PET-OMat-S (machine-learned potential) predicts that a (100)-oriented surface of Ni3Ge in I4/mmm (7.2 Å film) has a surface energy γ of 1.82 J m-2.
r2SCAN+rVV10 predicts that the neutral O self-interstitial in MnVP2O8F2 in P-1 (28-atom cell) has a total spin magnetic moment of the cell of 8 μ_B and a largest local spin magnetic moment μ_spin of 3.432 μ_B.
vdW-DF2 predicts that a (010)-oriented surface of AgH3NBr in P2_1/m (5.9 Å film) has a VBM depth below vacuum of 5.63 eV.
PBEsol predicts that Ba2VSe4 in P2_1/m has an electronic density of states near the Fermi level (within about 0.4 eV) of 0.415 states/eV per atom, a spin polarisation in the vicinity of the Fermi level of 91.89 % and a largest local spin magnetic moment μ_spin of 0.966 μ_B.
PBEsol predicts that a (100)-oriented surface of melilite-type Be2Y2SiO7 (10.9 Å film) has a surface energy γ of 1.34 J m-2.
LDA predicts that NpPd3 in P6_3/mmc has an electronic density of states near the Fermi level (within about 0.4 eV) of 2.061 states/eV per atom, a spin polarisation in the vicinity of the Fermi level of 93.56 % and a largest local spin magnetic moment μ_spin of 3.109 μ_B. In the lab, NpPd3 (Pm-3m) shows an ordered moment of 2 μB (for Np, 4.2 K).
PET-OMat-S (machine-learned potential) predicts that Sc4TiN4 in I4/m (remark: without LO-TO splitting) has a maximum zone-center phonon frequency (no LO-TO splitting) of 582 cm-1.
PBEsol predicts that Ti6VRh5 in Cmmm (remark: without LO-TO splitting) has a maximum zone-center phonon frequency (no LO-TO splitting) of 322 cm-1.
BEEF-vdW gives PuSF in P4/nmm a magnetization M of 1.67 μB/atom.
r2SCAN predicts that a (100)-oriented surface of Ti8In in I4/mmm (13.3 Å film) has an E_vac − EF of 3.22 eV.
HSEsol predicts that a (010)-oriented surface of Al4PAsSb2 in Cm (8.3 Å film) has a computed direct band gap of 1.786 eV.
r2SCAN+rVV10 gives the (010) surface of Na2CN2 in C2/m (19.8 Å film) a CBM depth below vacuum of 1.24 eV.